First-principles data

We ran ωB97X-D3(BJ) on the bimolecular gas-phase insertion step SiF2 + RhCl3 → Rh(SiClF2)Cl2 (remark: a ground state's spin is unsure) and found that its Rh-Cl distance (reacting bond in the first reactant) is 2.16 Å, its Rh-Cl Mayer bond order (reacting bond in the first reactant) is 1.09 and its Hirshfeld charge on the Rh in the first reactant is 0.47 e.